{"formula": "BaSrAl7Ge", "sg": "P4mm", "case": "+2% biaxial strain in the (001) plane", "xc": "DFT-PBE", "density of states N(E) averaged over approximately E_F ± 0.2 eV [states/eV per atom]": 0.341, "energy relative to the unstrained structure [meV atom⁻¹]": 4.668, "mean in-plane stress σ_∥ (positive = tensile) [GPa]": 1.678}
{"formula": "cubic FePtMn2", "sg": "F-43m", "xc": "rSCAN", "density of states N(E) averaged over approximately E_F ± 0.2 eV [states/eV per atom]": 0.760, "mean magnitude of the group velocity on the Fermi surface [10⁵ m/s]": 3.720, "spin polarisation near the Fermi level [%]": -63.61, "maximum atom-resolved spin moment [μ_B]": 3.648}
{"formula": "tetragonal Ge2HfNbO6", "sg": "I4mm", "case": "at 6 GPa", "xc": "DFT-PBEsol", "density of states N(E) averaged over approximately E_F ± 0.2 eV [states/eV per atom]": 0.254}
{"formula": "tetragonal MnFe3Pd2Co2", "sg": "P4mm", "xc": "DFT-PBE", "density of states N(E) averaged over approximately E_F ± 0.2 eV [states/eV per atom]": 0.598, "spin polarisation near the Fermi level [%]": -47.77, "maximum atom-resolved spin moment [μ_B]": 3.513}